{"compound": "amorphous InGaZnO4 generated with a cooling rate of 3 K/ps", "system": "Zn atom (bonded to 4 O; 3.21 Å from the defect) at an O vacancy (charge 0; the missing O was bonded to 1 Ga and 2 Zn; nearest metals Zn at 1.5 Å, Ga at 1.7 Å, Zn at 1.9 Å, Zn at 3.2 Å and Zn at 3.5 Å)", "method": "HSE06 on r2SCAN geometries", "remark": "such values missed their lab check; a learned potential made the glass", "⁶⁷Zn quadrupole coupling constant (C_Q) [MHz]": -30.9}
{"compound": "amorphous In-Zn oxide (In:Zn = 1:3)", "system": "Zn atom (bonded to 4 O; 3.12 Å from the defect) at interstitial H (charge +1; as a hydroxyl; nearest metals Zn at 2.3 Å, Zn at 2.4 Å, Zn at 2.4 Å, Zn at 2.6 Å and Zn at 2.6 Å)", "method": "LAK on r2SCAN geometries", "remark": "such values missed their lab check; a learned potential made the glass", "⁶⁷Zn quadrupole coupling constant (C_Q) [MHz]": -19.8}